Si(110) with hydrogen termination, reaction GeCl4(g) + H* → GeCl3* + HCl(g) (exchange with a surface group; the two bonds swap partners) at a surface Si atom, in-plane supercell area of 1.25 nm² by r²SCAN+rVV10 (remark: its k-points omit Γ, so the gap may be too wide) -> lowest unoccupied level of the slab (after the step, with any gaseous product gone, relative to vacuum) -3.94 eV
OH-terminated amorphous SiO$_2$ (4.1 OH nm⁻²), etch step (*O)3Si(OH) + H2O(g) + H2O(g) → (*O)2Si(OH)2 + *OH + H2O(g) (H2O breaking the Si-O back bond, with a second H2O as the proton's relay), Si site with initial Si-O bond lengths of 1.60, 1.63, 1.64 and 1.64 Å, cleavage of the 1.64 Å bond, 1.45 nm² surface cell by HSE06-D3(BJ)//r²SCAN+rVV10 (remark: one patch of a glass that a learned potential made; one site of one small amorphous model; the surface is metastable, as it has a lower form) -> lowest unoccupied level of the slab (after the step, with any gaseous product gone, relative to vacuum) -1.85 eV
Si$_{0.5}$Ge$_{0.5}$(100) with each Si–Ge dimer capped by OH at Si and H at Ge, alternating sides along the row, etch step (*Ge)2(*GeH)Si(OH) + HBr(g) → (*Ge)2(*GeH)SiBr + H2O(g) (HBr replacing OH), central Si with r(Si–O) = 1.66 Å and r(Si–Ge) = 2.39, 2.39, 2.46 Å before reaction, scissile bond 1.66 Å, A$_{cell}$ = 1.22 nm² by HSE06-D3(BJ)//r²SCAN+rVV10 (remark: its k-points omit Γ, so the gap may be too wide; one random arrangement of the alloy) -> lowest unoccupied level of the slab (after the step, with any gaseous product gone, relative to vacuum) -3.26 eV